At the transition-state theory on r²SCAN+rVV10 level, the etch step (*Ge)SiH(OH)2 + H2O(g) → *GeH + SiH(OH)3(g) (H2O breaking the last Si-Ge back bond) on H-terminated Ge(111) (one H per surface Ge atom) (A_cell = 1.25 nm²) (remark: this method missed its lab check on barriers) shows a log10 of the rate of crossing the barrier in s⁻¹ (from the gas at 1 Torr, per free site, 25 °C) of -9.9, a log10 of the rate of crossing the barrier in s⁻¹ (from the gas at 1 Torr, per free site, 250 °C) of -4.7, a log10 of the rate of crossing the barrier in s⁻¹ (from the gas at 1 Torr, per free site, 600 °C) of -1.9, a log10 of the rate constant of crossing the barrier in s⁻¹ (from the adsorbed state, 25 °C) of -6.2, a log10 of the rate constant of crossing the barrier in s⁻¹ (from the adsorbed state, 250 °C) of 1.7 and a log10 of the rate constant of crossing the barrier in s⁻¹ (from the adsorbed state, 600 °C) of 5.8.

According to transition-state theory on HSE06-D3(BJ)//r²SCAN+rVV10 with a CCSD(T) cluster correction, the etch step (*O)2Si(OH)2 + H2O(g) → (*O)Si(OH)3 + *OH (H2O breaking the Si-O back bond; once the site has reacted with 1 H2O) on α-cristobalite SiO2(101) with 4.9 NH2 per nm² (1.63 nm² cell) (remark: r2SCAN+rVV10 missed its lab check on barriers; the surface is metastable, as it has a lower form) has a log10 of the rate of crossing the barrier in s⁻¹ (from the gas at 1 Torr, per free site, 25 °C) of -18.9, a log10 of the rate of crossing the barrier in s⁻¹ (from the gas at 1 Torr, per free site, 250 °C) of -10.2, a log10 of the rate of crossing the barrier in s⁻¹ (from the gas at 1 Torr, per free site, 600 °C) of -5.5, a log10 of the rate constant of crossing the barrier in s⁻¹ (from the adsorbed state, 25 °C) of -14.9, a log10 of the rate constant of crossing the barrier in s⁻¹ (from the adsorbed state, 250 °C) of -3.4 and a log10 of the rate constant of crossing the barrier in s⁻¹ (from the adsorbed state, 600 °C) of 2.8.

At the transition-state theory on HSE06-D3(BJ)//r²SCAN+rVV10 level, the etch step (*Ge)2(*GeH)Si(OH) + HF(g) → (*Ge)(*GeH)SiF(OH) + *GeH (HF breaking the Si-Ge back bond) on dimerized Si0.5Ge0.5(100) with OH at the Si end and H at the Ge end of each dimer, on alternating sides of the row (at the Si atom initially bonded to one O (1.66 Å) and three Ge (2.38, 2.39, 2.46 Å), 2.38 Å bond cleaved, 1.22 nm² surface cell) (remark: r2SCAN+rVV10 missed its lab check on barriers; one random arrangement of the alloy) shows a log10 of the rate of crossing the barrier in s⁻¹ (from the gas at 1 Torr, per free site, 25 °C) of -17.7, a log10 of the rate of crossing the barrier in s⁻¹ (from the gas at 1 Torr, per free site, 250 °C) of -9.0, a log10 of the rate of crossing the barrier in s⁻¹ (from the gas at 1 Torr, per free site, 600 °C) of -4.2, a log10 of the rate constant of crossing the barrier in s⁻¹ (from the adsorbed state, 25 °C) of -17.3, a log10 of the rate constant of crossing the barrier in s⁻¹ (from the adsorbed state, 250 °C) of -4.3 and a log10 of the rate constant of crossing the barrier in s⁻¹ (from the adsorbed state, 600 °C) of 2.6.